Computed values

Formula & Symmetry & Functional & ρ$_{calc}$ [g/cm3] & Decomposition energy (negative if stable) [meV/atom] & Electronic DOS g(E$_{F}$) [per eV per atom] \\
\hline
NdScTe6 & C2/m & r2SCAN+rVV10 & 6.67 & 47 & 0.20 \\